Simulation summary

Formula & Symmetry & Theory & Remark & Enthalpy of mixing ΔH$_{mix}$ from the P2/m end members Sn$_{2}$SSe$_{3}$ and Sn$_{2}$STe$_{3}$ [meV per atom] \\
\hline
Sn2STe2Se & P2/m & PBEsol+D3(BJ) & doubtful: it includes the strain energy of another functional's geometry & 19.93 \\